Calculated properties

When a substitutional As atom (As_Ti) (11-fold site) in ω-titanium (sublattice concentration 1/36) is calculated with DFT (LDA), the mean density of states in a window of roughly ±0.4 eV centred on E_F is 1.262 states/eV per atom.